At the LAK on r²SCAN geometries level, a Ga atom (bonded to 4 O; 2.83 Å from the defect) at interstitial H (charge -1; as a hydroxyl; nearest metals Ga at 2.6 Å, Ga at 2.7 Å, Ga at 2.8 Å, Ga at 2.9 Å and Ga at 3.0 Å) in a-InGaO (In:Ga = 1:5) (remark: such values missed their lab check; a learned potential made the glass; metals trap two of the electrons, and in HSE06 such forms are almost never as stable as charge +1; includes a lasting rearrangement of the glass) shows a gallium-71 quadrupolar coupling C_Q of 25.2 MHz. According to ωB97X-D3(BJ), the transition state of the gas-phase protolysis Ru(CH2CHCH2)2(cod) + HI → Ru(CH2CHCH2)(cod)I + CH3CHCH2 (singlet path, step 1 of 2; cod: 1,5-cyclooctadiene) has an interatomic distance R(Ru-C) for the bond cleaved during the reaction of 2.16 Å, a Ru-C MBO (bond broken on reaction) of 1.67, an interatomic distance R(H-I) for the bond cleaved during the reaction of 1.97 Å, a H-I MBO (bond broken on reaction) of 0.55, a ruthenium–iodine distance for the bond that the reaction forms of 4.08 Å and a Mayer bond index of the Ru-I bond that the reaction creates of 0.09. According to HSE06-D3//r²SCAN+rVV10, acetylacetone (enol) adsorbed on AlN(10-10), with one NH2 on each top Al and one H on each top N (coverage 1.08 per nm², reacted: split into C5H7O2 (unbound) and H (on N), 1 O-H bond opened) (remark: not checked against measurements; other products may be lower) has a reactive adsorption energy from the gas (negative if exothermic) of -1.22 eV. At the rev-vdW-DF2 level, the reaction SiH2I2* → SiHI2* + H* on Ni/Si-terminated NiSi(111) precovered with 6.9 Cl per nm² (1.16 nm² cell) (remark: this method missed its lab check on clean surfaces' barriers) shows an E_a,app (from the gas-phase reactant) of 0.33 eV. At the PBEsol ΔSCF on HSE06 geometries level, an O atom (bonded to 2 Si at 1.60 to 1.67 Å with an angle of 156°; 3.5 Å from the defect's centre; 0.4 Å into the amorphous SiO2 from the interface) at a Si dangling bond (backed by three Si) (charge -1; 0.5 Å into the Si from the interface) in a stack of SiO2 on Si(001) (remark: atoms' shifts narrowly missed their lab check; one small model of the interface) shows an O 1s core-electron binding energy shift (ΔCEBE), zeroed at the interior average of the amorphous SiO2 film without the defect of -1.53 eV, an O 1s initial-state shift with respect to the average binding energy in the interior of the amorphous SiO2 without the defect of -0.47 eV and a final-state contribution to the O 1s core-level shift relative to the mean line inside defect-free amorphous SiO2 of -1.06 eV. According to HSE06 on r²SCAN geometries, an extra Ga atom in amorphous SiO2 with one OH group to six Si (charge +2, Fermi level at mid-gap, mean over cells' lowest sites) (remark: not checked against measurements; the glass is a bond-switching model) has a solution energy with a gas-phase Ga atom as reference of 0.27 eV. At the DFT (r2SCAN) level, a Ga atom (with a share of the trapped electrons; neighbours O at 1.85, 1.88 and 1.90 Å; nearest metal In at 2.62 Å; 2.1 Å from the defect) at an O vacancy holding one H (charge -1; as H on metal; the missing O was bonded to 1 In and 2 Ga; nearest metals In at 1.5 Å, Ga at 2.1 Å, Ga at 2.1 Å, In at 3.2 Å and Ga at 3.4 Å) in a-InGaO (In:Ga = 2:1) (remark: such values missed their lab check; a learned potential made the glass; the structure isn't a minimum in HSE06; it may ionize in a larger cell; metals trap two of the electrons, and in HSE06 such forms are almost never as stable as charge +1) shows a gallium-71 quadrupolar coupling C_Q of -10.7 MHz and an asymmetry parameter η of the electric field gradient tensor of 0.59. According to transition-state theory with Eckart tunneling on r²SCAN-D4//ωB97X-D3(BJ), the gas-phase oxidative addition MoBr4 + CH3OH → MoH(CH3O)Br4 (remark: the same calculation in ωB97M-V missed its lab check on rates; spin-contaminated; needs a change of spin, so may be far slower; may be far slower at low pressure) has a log₁₀ k_∞ at 100 °C (singlet PES, k_∞ in cm³ molec⁻¹ s⁻¹) of -35.8, a log₁₀ k_∞ at 200 °C (singlet PES, k_∞ in cm³ molec⁻¹ s⁻¹) of -31.2, a log₁₀ k_∞ at 300 °C (singlet PES, k_∞ in cm³ molec⁻¹ s⁻¹) of -28.2 and a log₁₀ k_∞ at 400 °C (singlet PES, k_∞ in cm³ molec⁻¹ s⁻¹) of -25.9. According to r²SCAN ΔSCF, the indium–hydrogen complex (In_Ga–H_i) in β-gallium oxide (charge +1, on the Ga site with 6 O at 1.94 to 2.07 Å, atom: Ga with 4 O at 1.81 to 1.93 Å, 2.3 Å from the defect) (remark: such values missed their lab check, which had only other elements) has a ΔE_B(Ga 2p) relative to the same site in the perfect lattice of 0.80 eV, a Ga 2p XPS chemical shift vs. the mean of all gallium sites in the defect-free crystal of 0.84 eV, a Ga 2p BE shift due to initial-state effects, relative to the same lattice site in the pristine bulk of 0.80 eV and a final-state contribution to the Ga 2p core-level shift relative to the same site in the perfect crystal of 0.00 eV. According to hybrid DFT (HSE06), wurtzite ZnS with Ca on 41.7% of the cation sites (stress-free, one quasi-random Zn28Ca20S48 cell) (remark: not checked against measurements) has an electromechanical coupling factor kt² of 22.1 %. According to HISS, an undercoordinated Si atom with three C neighbours near the interface of 4H-SiC/SiO2 on the polar faces of the 4H-SiC (0.8 Å into the 4H-SiC from interface 1, the Si face, (0001), of 4H-SiC against SiO2, total charge 0, reaction: Si• + H2S → Si-SH + H) (remark: one path at one site in one model; not checked against measurements) has an energy of reaction (final minus initial state) of 1.59 eV. According to RPBE//rev-vdW-DF2, Ru(cyclo[CH2CHCHCHCHCH]) adsorbed on Ru(0001) precovered with 3.9 CO per nm² (1.02 nm² of surface per periodic cell) (remark: the same calculation in rev-vdW-DF2 missed its lab check on clean surfaces; it binds differently on the clean surface) has a ΔE_ads relative to the clean surface (positive = weaker adsorption) of -0.08 eV.